Computed values

1. MnAu (P4/mmm): DFT (r2SCAN) ΔEf -0.35 eV/atom
2. AgCdGaTe3 (Cc): hybrid DFT (HSE06) strongest IR peak position in HSE06 176 1/cm, integrated molar absorption coefficient of the strongest IR line at the HSE06 level 141 km/mol per formula unit, volume-normalized sum of all IR mode intensities calculated with HSE06 3.93 km/mol per Å³, HSE06 intensity of the strongest IR band as a share of the total IR intensity 18 %, frequency of the highest optical mode at Γ calculated with the HSE06 hybrid functional, neglecting LO–TO splitting 216 1/cm